Simulation summary

Measurements on the (110) surface of Ni (Fm-3m) find a work function of 5.04 eV (fcc, single crystal, (110) face, photoemission). Calculations on the (110) surface of Ni (space group Fm-3m) (3.7 Å film) with PBEsol yield a work function φ of 4.59 eV. In experiments on Pd (fcc, Fm-3m), the work function is 5.12 eV. Calculations on the cubic Pd(001) surface (space group Fm-3m) (15.5 Å thick) with BLYP yield a work function φ of 4.91 eV. With PBE, we obtain for the CsCl-type MgRh(110) surface (space group Pm-3m) (6.5 Å thick) a work function φ of 4.37 eV. Calculations on the orthorhombic TiAl$_4$(001) surface (space group Immm) (21.1 Å thick) with LDA yield a work function φ of 4.70 eV. Calculations on the CsTaTe3 (10-10) surface (space group P63/mmc) (20.7 Å film) with WC yield a work function φ of 3.62 eV. With r2SCAN, we obtain for P substituting for Te in a sheet of BiSbSe2Te (1 in 7) a work function φ of 5.76 eV. With PBE, we obtain for the rock-salt LuSe(110) surface (9.8 Å thick) a work function φ of 3.14 eV. Calculations on the trigonal PdPtSbBi(11-20) surface (space group P3m1) (6.3 Å thick) with PBEsol yield a work function φ of 4.58 eV.